First-principles data

## MoSeTe (P-6m2, no. 187)
GW (G₀W₀@LDA) results
remark: doubtful
calculated band gap: 0.85 eV

## LaLuAl2O6 (Fm-3m)
SevenNet-l3i5 (machine-learned potential) results
shear modulus (Hill average): 118.7 GPa
Young's modulus (Hill average): 297.1 GPa
elastic constant C11: 324.3 GPa
elastic constant C12: 137.3 GPa
elastic constant C44: 139.2 GPa
Poisson's ratio (Hill average): 0.252

## Zn2Ni3O5 (R-3m, no. 166), antiferromagnetic order between adjacent (11-20) planes
DFT-PBEsol results
remark: doubtful: the cell isn't fully relaxed
volume: 9.2 Å³ per atom

## CoCu2 (I4/mmm, no. 139)
vdW-DF-cx results
density of states within about 0.2 eV of the Fermi level: 0.845 states/eV per atom
mean Fermi velocity: 3.498 10⁵ m/s
spin polarisation near the Fermi level: -61.84 %
largest spin moment on one atom: 1.527 μB